1. Hf3Te2 (I4/mmm), isolated Au solute atom: r2SCAN+rVV10 (remark: it replaces Te) solution enthalpy at the solid solubility limit 1.35 eV, volume difference relative to the pure host -7.4 Å³ per solute atom
2. Pd8Te (I4/mmm), isolated Mn solute atom: r2SCAN meta-GGA (remark: it replaces Te) solution enthalpy at the solid solubility limit -0.11 eV, volume difference relative to the pure host -6.0 Å³ per solute atom, solute magnetic moment 4.3 Bohr magnetons
3. Mo2N (I4_1/amd), isolated Si solute atom: r2SCAN meta-GGA (remark: it replaces Mo) solution enthalpy at the solid solubility limit 2.48 eV, volume difference relative to the pure host -1.7 Å³ per solute atom
4. TiCoSi (Pnma), isolated P solute atom: r2SCAN meta-GGA (remark: it replaces Si) solution enthalpy at the solid solubility limit 0.04 eV, volume difference relative to the pure host -2.6 Å³ per solute atom
5. Nb3Te4 (P6_3/m), isolated Al solute atom: r2SCAN+rVV10 (remark: it replaces Nb) solution enthalpy at the solid solubility limit 1.65 eV, volume difference relative to the pure host 10.3 Å³ per solute atom
6. awaruite (FeNi3), isolated S solute atom: r2SCAN meta-GGA (remark: it replaces Fe) solution enthalpy at the solid solubility limit 1.75 eV, volume difference relative to the pure host 0.9 Å³ per solute atom, solute magnetic moment 0.1 Bohr magnetons
7. Sr2Bi2Ti2OF2 (I4/mmm), isolated Se solute atom: r2SCAN meta-GGA (remark: it replaces Bi) solution enthalpy at the solid solubility limit 0.69 eV, volume difference relative to the pure host -6.2 Å³ per solute atom
8. β-V2N, isolated Si solute atom: r2SCAN meta-GGA (remark: it replaces V) solution enthalpy at the solid solubility limit 2.97 eV, volume difference relative to the pure host -0.4 Å³ per solute atom
9. Cr3PdN (P-4m2), isolated Mg solute atom: r2SCAN meta-GGA (remark: it replaces Cr) solution enthalpy at the solid solubility limit 0.87 eV, volume difference relative to the pure host 2.9 Å³ per solute atom
10. Pt2Te3 (R-3m), dilute Si solute: r2SCAN+rVV10 (remark: it replaces Te) solution enthalpy at the solid solubility limit 1.42 eV, volume difference relative to the pure host -2.3 Å³ per solute atom
11. YCuAl (P-62m), isolated Te solute atom: r2SCAN meta-GGA (remark: it replaces Cu) solution enthalpy at the solid solubility limit 1.14 eV, volume difference relative to the pure host 13.5 Å³ per solute atom
12. ZrSi2 (Cmcm), dilute B solute on Si's site: r2SCAN meta-GGA solution enthalpy at the solid solubility limit 0.87 eV, volume difference relative to the pure host -8.5 Å³ per solute atom
13. Ti4Ni2O (Fd-3m), dilute Sr solute: r2SCAN meta-GGA (remark: it replaces Ti) solution enthalpy at the solid solubility limit 3.23 eV, volume difference relative to the pure host 13.3 Å³ per solute atom
14. BiTi8O7 (Cmmm), isolated S solute atom: r2SCAN meta-GGA (remark: it replaces O) solution enthalpy at the solid solubility limit 1.14 eV, volume difference relative to the pure host 8.5 Å³ per solute atom
15. ScNbB4 (Immm), isolated Si solute atom: r2SCAN meta-GGA (remark: it replaces B) solution enthalpy at the solid solubility limit 1.90 eV, volume difference relative to the pure host 9.1 Å³ per solute atom
16. MoP (P-6m2), dilute Ba solute: r2SCAN meta-GGA (remark: it replaces Mo) solution enthalpy at the solid solubility limit 7.22 eV, volume difference relative to the pure host 23.9 Å³ per solute atom
17. C49-TiSi2, isolated P solute atom: r2SCAN meta-GGA (remark: it replaces Si) solution enthalpy at the solid solubility limit 0.91 eV, volume difference relative to the pure host -1.1 Å³ per solute atom
18. Ir3Si (I4/mcm), isolated Zr solute atom: r2SCAN meta-GGA (remark: it replaces Si) solution enthalpy at the solid solubility limit 1.61 eV, volume difference relative to the pure host 9.1 Å³ per solute atom
19. Mo3Pd2N (P4132), dilute O solute on N's site: r2SCAN meta-GGA solution enthalpy at the solid solubility limit 0.98 eV, volume difference relative to the pure host 0.8 Å³ per solute atom
20. Pd2Si (P-62m), dilute Au solute: r2SCAN meta-GGA (remark: it replaces Pd) solution enthalpy at the solid solubility limit -0.04 eV, volume difference relative to the pure host 2.8 Å³ per solute atom
21. La2Zn6Ge3 (P-62m), dilute germanium-site carbon: r2SCAN meta-GGA solution enthalpy at the solid solubility limit 2.64 eV, volume difference relative to the pure host -11.9 Å³ per solute atom
22. MnGe (P2_13), isolated Ga solute atom: r2SCAN meta-GGA (remark: it replaces Ge) solution enthalpy at the solid solubility limit -0.09 eV, volume difference relative to the pure host 0.8 Å³ per solute atom
23. Zr2Si (I4/mcm), isolated Hf solute atom: r2SCAN meta-GGA (remark: it replaces Zr) solution enthalpy at the solid solubility limit 0.02 eV, volume difference relative to the pure host -1.4 Å³ per solute atom
24. Pt5InP (P4/mmm), dilute Si solute: r2SCAN meta-GGA (remark: it replaces P) solution enthalpy at the solid solubility limit -0.24 eV, volume difference relative to the pure host 0.6 Å³ per solute atom